DFT results

[DSH] Li2ClI (I-42d): calculated Eg = 7.1 eV
[r2SCAN] SrRu2Si2 (I4/mmm): e-ph resistivity at room temperature (I ∥ ab) = 24.02 μΩ-cm, phonon contribution to the c-axis resistivity at room temperature = 37.81 μΩ-cm, λe-ph = 0.230, mean free path of electrons at room temperature = 10.55 nm
[r2SCAN] SrSiP2 (I-42d): harmonic average of the effective mass of holes over crystal directions = 0.423 m_0, maximum phonon frequency at Γ (simulation cell) = 489.0 cm-1
[r2SCAN50] MgHgZn2Se4 (P-4m2), -4.5% biaxial strain in the (001) plane (remark: doubtful: differences from other cells or methods may come from unequal k-meshes, smearings or other settings): calculated Eg (direct) = 4.029 eV